First-principles data

r²SCAN predicts that Ba2CoNi4Ge4 in C2/m has an average volume per atom of 19 Å³ per atom.